DFT results

crystal; space group; system; theory; ballistic conductance per area (across the (0001) plane) [×10¹⁵ S/m²]; ballistic conductance per area (across the (10-10) plane) [×10¹⁵ S/m²]; ballistic conductance per area (across the (11-20) plane) [×10¹⁵ S/m²]; ballistic conductance per area (across the (10-11) plane) [×10¹⁵ S/m²]
AgLi₂Ge; R-3m; r2SCAN-relaxed structure; PBEsol; 0.185; 0.400; 0.392; 0.399